[ωB97X-D3(BJ)] gaseous FeF(CO)4, name: tetracarbonylfluoroiron: lowest spin population on any one carbonyl ligand from Hirshfeld analysis = -0.02, maximum net Hirshfeld spin population (α − β) on one metal-bound CO = 0.02
[r2SCAN meta-GGA] Ga₂O₃ (amorphous), O atom (bonded to 4 Ga; 2.88 Å from the defect) at an O vacancy holding two H (charge +2; as one H on metal and a hydroxyl; the missing O was bonded to 3 Ga; nearest metals Ga at 1.8 Å, Ga at 1.9 Å, Ga at 2.4 Å, Ga at 3.1 Å and Ga at 3.5 Å) (remark: not checked against measurements; a learned potential made the glass; without the cell's charged background, about 0.2 eV higher per unit of positive charge; with the core hole its sign may differ): O 1s BE shift (initial state only) vs. mean O BE of the defect-free film = 0.82 eV, defect-induced initial-state shift in the O 1s binding energy of the same atom = 0.02 eV
[rev-vdW-DF2] unmodified ruthenium (0001), ordered monolayer of the carboxylic acid C13H23F3O2 (R-COOH → RCOO* + ½ H2, R = 12,12,12-trifluorododecyl), 3.97 molecules per nm², 1 per cell (remark: this kind of calculation missed its lab check; such tilts were far too large): inclination of the molecular tails to the surface normal = 45 °
[r2SCAN meta-GGA] In-Zn-O in the amorphous phase (In:Zn at. ratio 1:5), Zn atom (bonded to 5 O; to 4 O without the defect; 2.57 Å from the defect) at interstitial H (charge +1; as a hydroxyl; nearest metals Zn at 2.4 Å, Zn at 2.5 Å, Zn at 2.6 Å, Zn at 2.6 Å and Zn at 2.7 Å) (remark: not checked against measurements; a learned potential made the glass; includes a lasting rearrangement of the glass; without the cell's charged background, about 0.2 eV higher per unit of positive charge; with the core hole its sign may differ): Zn 1s BE shift (initial state only) vs. mean Zn BE of the defect-free film = -0.18 eV, defect-induced initial-state shift in the Zn 1s binding energy of the same atom = 0.07 eV
[ωB97X-D3(BJ)] gaseous MeOCH2CH2OMe, name: 1,2-dimethoxyethane: length of the shortest C-H bond = 1.100 angstrom, maximum C–H bond length = 1.108 angstrom, C–O bond length = 1.412 angstrom, length of the C-C bond = 1.518 angstrom
[CCSD(T)//ωB97X-D3(BJ)] gaseous RhF5, name: rhodium pentafluoride (remark: not checked against measurements): EA (adiabatic) = 5.90 eV
[one-shot HSE06 on r²SCAN+rVV10 orbitals and geometries] m-HfO₂ (1̄11) slab in vacuum (P21/c, 5 cation layers), at +3% biaxial strain, bare (remark: not checked against measurements; the k-mesh can miss a band edge): IP (average of both sides) = 7.46 eV, electron affinity E_vac − EC (avg. of both sides) = 1.94 eV, theoretical bandgap (counting any surface states) = 5.51 eV
[BEEF-vdW on rescaled rev-vdW-DF2 geometries] θ-CuAl₂(001) slab with one Ag atom substituted at the Cu site 1.0 Å below its Al-terminated surface (remark: the same calculation in rev-vdW-DF2 missed its lab check on pure metals): E_sub (Ag replacing Cu, solid Ag and Cu as references) = 0.55 eV, E_seg (vs. equivalent site 3.5 Å deep, negative when this site is preferred) = -0.39 eV